Computed values

formula & symmetry & functional & result \\
\hline
Al2PAs & P-4m2 & GGA-PBEsol & single-crystal elastic constant C13 60.23 GPa; single-crystal elastic constant C33 116.8 GPa; single-crystal elastic constant C44 55.03 GPa; isotropic Poisson ratio (VRH) 0.273; HV (empirical estimate) 6.411 GPa; longitudinal sound velocity vl (polycrystalline) 6.662 km/s \\
GeSi13 & R3 & r²SCAN & single-crystal elastic constant C13 41.48 GPa; single-crystal elastic constant C33 203.0 GPa; single-crystal elastic constant C44 61.91 GPa; isotropic Poisson ratio (VRH) 0.212; HV (empirical estimate) 10.26 GPa; longitudinal sound velocity vl (polycrystalline) 8.530 km/s \\
ZrWC2 & P-6m2 & GGA-PBEsol & single-crystal elastic constant C13 133.7 GPa; single-crystal elastic constant C33 722.5 GPa; single-crystal elastic constant C44 80.15 GPa; isotropic Poisson ratio (VRH) 0.294; longitudinal sound velocity vl (polycrystalline) 6.532 km/s; polycrystalline transverse sound velocity 3.531 km/s \\
Cd5Se4Te & I-4m2 & GGA-PBEsol & single-crystal elastic constant C13 44.04 GPa; single-crystal elastic constant C33 60.37 GPa; single-crystal elastic constant C44 20.94 GPa; isotropic Poisson ratio (VRH) 0.364; longitudinal sound velocity vl (polycrystalline) 3.504 km/s; polycrystalline transverse sound velocity 1.618 km/s \\